Computed values

(010) BiSrO2Br surface (P21/m), 8.5 Å film by PBEsol -> surface energy 0.5 J/m2
IrWO4 (Cmmm) by PET-OMat-S (machine-learned potential) (remark: doubtful: it relaxed to a cell whose proportions differ from the given one's by over 8%; without LO-TO splitting) -> maximum zone-center phonon frequency (no LO-TO splitting) 758 cm-1
InSc2Y3N6 (P2/m) by TASK -> calculated widest gap in the density of states around E_F 1.329 eV, calculated E_LUMO − E_HOMO 1.329 eV
Ba2SrPbSe4 (P2/m), neutral Se vacancy (next to 3 Ba, 1 Pb and 2 Sr), 32-atom cell, from the pure elements by r²SCAN+rVV10 -> E_form 4.6 eV
Sn2Si3Ge2C (Pm) by HSE06 -> calculated electronic band gap 0.0 eV
MoW6 (Fmmm), tantalum dopant on a molybdenum site, 25% Ta by r²SCAN+SOC -> DOS within ~0.4 eV of E_F 0.388 states/eV per atom
ZnAgSc4 (P4/mmm), aluminum dopant on a zinc site, 1 in 4 by r2SCAN -> substitutional energy -0.2 eV
Sc3Pt3CuGe2 (P-62m), (10-10) surface, 5.7 Å film by HSE06 (remark: doubtful: it includes the strain energy of another functional's geometry) -> surface energy 1.9 J/m2